DFT results

LAK with a full core hole on r2SCAN geometries run on amorphous ternary oxide containing gallium and zinc in a mole ratio of 2 to 1, O atom (neighbours Zn at 1.81 Å (which has 4 O), Zn at 1.84 Å (4 O), Zn at 1.91 Å (5 O)), defect-free, melt-quenched sample 2, broadened by 1 eV, energy scale aligned to the experimental peak of ZnO (remark: such values missed their lab check; a learned potential made the glass) finished: onset energy of the oxygen K-edge NEXAFS spectrum at the 0.25 Mb level = 531.26 eV, spectral centroid Ec of the oxygen K-edge absorption in the range 528 to 548 eV = 539.06 eV, location of the 1st of 4 maxima in the O K-edge absorption cross-section = 535.0 eV, position of the 2nd of 4 oxygen K-edge absorption peaks = 537.7 eV, photon energy at the 3rd of 4 O K-edge absorption maxima = 539.5 eV, energy of the 4th of 4 peaks in the oxygen K-edge X-ray absorption spectrum = 545.5 eV
HSE06 on r2SCAN geometries run on amorphous ternary oxide containing indium and zinc in a mole ratio of 1 to 2, 84 O atoms, defect-free, melt-quenched sample 7 (remark: such values missed their lab check; a learned potential made the glass) finished: absolute oxygen-17 quadrupolar coupling C_Q averaged over all oxygen atoms = 2.58 MHz, average absolute ¹⁷O NQCC (C_Q) across the 7 sites bonded to 3 metal cations = 4.36 MHz, average absolute ¹⁷O NQCC (C_Q) across the 70 sites bonded to 4 metal cations = 2.44 MHz, average absolute ¹⁷O NQCC (C_Q) across the 7 sites bonded to 5 metal cations = 2.20 MHz
DFT-r2SCAN run on a-In–Ga–Zn–O with cation ratio In:Ga:Zn = 1:1:2, Ga atom (bonded to 4 O; 3.80 Å from the defect) at an O vacancy with one H 3.4 Å away (charge -1; as H on metal; the missing O was bonded to 1 Ga and 3 Zn; the metals nearest to the vacant site are Zn at 1.5 Å, Ga at 1.6 Å, Zn at 2.8 Å, Zn at 3.3 Å and Zn at 3.4 Å) (remark: such values missed their lab check; a learned potential made the glass; metals trap two of the electrons, and in HSE06 such forms are almost never as stable as charge +1) finished: ⁷¹Ga NMR quadrupolar coupling parameter C_Q = 20.1 MHz, ηQ = 0.88
PBE0-D3(BJ) on r2SCAN+rVV10 geometries run on GeO2 with an amorphous structure, reaction Ge-O + HCl → Ge-Cl + H-O of one molecule with one Ge-O bond, for one 1.75 Å Ge–O bond chosen for its low-energy transition state, attacked Ge coordinated by 4 O, leaving O by 2 Ge, Ge–O–Ge angle 128° (remark: a learned potential made the glass) finished: calculated zone-centre energy gap of the cell prior to the molecule's arrival = 6.01 eV, calculated Eg (supercell, Γ, pre-reaction complex) = 5.38 eV, calculated band gap Eg of the simulation cell (Γ point, product) = 5.89 eV